First-principles data

CoNiAl6 (P-6m2), Zn substituting for Al (next to 3 Ni), 4.17% Zn / DFT (LDA) / DOS within ~0.4 eV of E_F 0.326 states/eV per atom
calcium gallium oxide CaGa₄O₇ (C2/c), Pd_Ga defect (site 1 of 2), 12.5% Pd substitution / r²SCAN0 / theoretical widest DOS gap near the Fermi level E_F 3.885 eV / theoretical electronic gap between occupied and empty levels 3.885 eV / M_tot per cell 1 μ_B / highest spin magnetic moment among all atomic sites 0.566 μ_B
Ti-Co-Cu compound TiCo₄Cu (F4̄3m), neutral V_Cu defect, pure-element reservoirs, 24-atom supercell / OFR2 (remark: doubtful: it includes the strain energy of another functional's geometry) / formation enthalpy 1.91 eV
Ca₂N₂S (C2/c) / DFT-r2SCAN / volume 17.5 A^3/atom
HfZr2Cr2N5 (C2/m) / DFT-HSE06 / net magnetization 0.53 Bohr magnetons per atom
Hf2SnS5Se, sheet / MS-B86bl / VBM depth below vacuum 6.32 eV
2H-MoTe₂, Sn_Mo defect, site fraction 1/8 / DFT (LDA) / theoretical electronic gap between occupied and empty levels 0.000 eV
ZrTiSiGe (Pm), (010) surface, 12.9 Å film / DFT-PBEsol / surface energy σ 1.85 J m-2